{"formula": "Ta2LuYO8", "sg": "#5", "case": "biaxially strained by +2.4% in the (001) plane", "xc": "mBJ", "hole mass (harmonic mean over directions) [m_e]": 2.323}
{"formula": "ordered MgS0.5Se0.5", "sg": "#115", "xc": "LDA", "volume [Å³/atom]": 24}
{"formula": "ordered NiSi0.25Ge0.75", "sg": "#6", "case": "uniaxially strained by -1% along [001]", "xc": "PBEsol", "longest distance from Si to its first shell of neighbours [Å]": 2.421, "mean transverse strain [%]": 0.325}
{"formula": "Ge2Sc2O5", "sg": "#164", "xc": "rev-vdW-DF2", "density [g/cm³]": 4.442, "mean distance to the nearest neighbour [Å]": 2.202, "lattice constant a [Å]": 3.256, "lattice constant c [Å]": 12.83, "mean distance from the Sc site to its 3 nearest neighbours [Å]": 2.014}
{"formula": "GaAgY2", "sg": "#123", "xc": "PBEsol", "lattice constant a [Å]": 3.491, "lattice constant c [Å]": 7.365, "density [g/cm³]": 6.574, "mean distance to the nearest neighbour [Å]": 3.071, "shortest distance from Ag to its first shell of neighbours [Å]": 3.097, "longest distance from Ag to its first shell of neighbours [Å]": 3.097}
{"formula": "ordered Hf0.5Zr0.25Ti0.25Si", "sg": "#6", "xc": "PET-OMAD-S (machine-learned potential)", "shear modulus (Hill average) [GPa]": 89.42, "Young's modulus (Hill average) [GPa]": 221.9, "Poisson's ratio (Hill average)": 0.241, "longitudinal speed of sound in a polycrystal [km/s]": 5.826, "transverse speed of sound in a polycrystal [km/s]": 3.404, "elastic Debye temperature [K]": 442.7}
{"formula": "Mn3MgLi2O8", "sg": "#166", "case": "biaxially strained by -0.8% in the (0001) plane", "xc": "PBE", "lattice constant a [Å]": 5.729, "lattice constant c [Å]": 14.72, "density [g/cm³]": 3.940, "mean distance to the nearest neighbour [Å]": 1.924, "shortest distance from Mg to its first shell of neighbours [Å]": 2.062, "longest distance from Mg to its first shell of neighbours [Å]": 2.062}
{"formula": "ZnSiN2 (zinc silicon nitride)", "sg": "#156", "case": "biaxially strained by +2.4% in the (0001) plane", "xc": "B3LYP", "computed band gap [eV]": 2.1}
{"formula": "LiHgSn", "sg": "P63/mmc", "xc": "WC", "density of states within about 0.2 eV of the Fermi level [states/eV per atom]": 0.486}
{"formula": "ordered Mg0.25Zn0.75S0.75Se0.25", "sg": "#160", "case": "uniaxially strained by +1.5% along [1-100]", "xc": "mBJ", "computed smallest direct gap [eV]": 3.117}
{"formula": "Sr2HfSnO6", "sg": "I4/m", "case": "+1.5% biaxial strain in the (001) plane", "xc": "PET-OMat-S (machine-learned potential)", "volume [Å³/atom]": 14}
{"formula": "SiO2 (silicon dioxide)", "sg": "#180", "case": "biaxially strained by -1.2% in the (10-10) plane", "xc": "Tersoff (force field)", "energy relative to the unstrained cell [meV/atom]": 1.934, "mean in-plane stress, positive in tension [GPa]": -1.807}